DFT results

We ran optB88-vdW//r2SCAN+rVV10 on SiH2I2 adsorbed on a full inhibitor layer of (dimethylamino)trimethylsilane (bound by SiMe3(NMe2) + H* → SiC3H9* + C2H7N; 2.8 per nm²), less one molecule per cell, on amorphous SiO2 with 4.1 OH per nm² (1.45 nm² cell) (remark: not checked against measurements; one patch of a glass that a learned potential made; the slab has a lower form) and found that its molecular E_ads, negative for exothermic adsorption is -0.68 eV.

We ran HSE06-D3(BJ)//r2SCAN+rVV10 on H2 adsorbed on amorphous HfO2 slab with a surface OH density of 6.7 nm⁻² after a single ligand exchange between (NtBu)2(NMe2)2Mo and O-H* giving O-Mo(NtBu)2(NMe2)* and Me2NH (2.39 nm² cell) (remark: not checked against measurements; one patch of a glass that a learned potential made; the reference surface relaxed to a lower form) and found that its molecular E_ads, negative for exothermic adsorption is -0.10 eV.

When H2 adsorbed on TiN(111), with a full layer of O in the places of the next N, and H on one O in three, carrying the product of O-H* + Ru(dmbd)(CO)3 → O-Ru(CO)3(dmbd·H)* (0.93 nm² cell) is calculated with r2SCAN+rVV10 (remark: not checked against measurements; includes a rearrangement of the surface), the molecular E_ads, negative for exothermic adsorption is -0.26 eV.

We ran rev-vdW-DF2//r2SCAN+rVV10 on tricarbonyl(trimethylenemethane)ruthenium adsorbed on a full inhibitor layer of isopropanol (bound by iPrOH → C3H7O* + ½ H2; 3.4 per nm²), less one molecule per cell, on clean (111) facet of Cu (1.48 nm² cell) (remark: not checked against measurements; it binds more strongly between the inhibitors; the inhibitors move aside, over an unknown barrier) and found that its molecular E_ads, negative for exothermic adsorption is 0.17 eV.

We ran rev-vdW-DF2//r2SCAN+rVV10 on MoCl5 adsorbed on a full inhibitor layer of butanethiol (bound by BuSH → C4H9S* + ½ H2; 6.1 per nm²), less one molecule per cell, on bare W(110) (1.48 nm² cell) (remark: not checked against measurements; it binds more strongly between the inhibitors; the adsorbed precursor is ionized, so this holds only at about one per cell; the reference layer relaxed to a lower form) and found that its molecular E_ads, negative for exothermic adsorption is -1.75 eV.